First-principles data

Compound; Theory; Stretched Ti-O bond length in the TS geometry (bond breaking) [Å]; TS imaginary mode frequency with a frozen slab (absolute value) [cm^-1]; Total net Bader charge of the adsorbed species in the TS geometry [e]; ΔE_ZPE‡ for the forward reaction [eV]
splitting of surface-bound Ti(CH3CH(CH3)OH)(NH) into Ti(NH) and CH3CH(CH3)OH adsorbates on the nitrogen/titanium-terminated (100) face of TiN; rev-vdW-DF2; 3.82; 49; -0.01; -0.02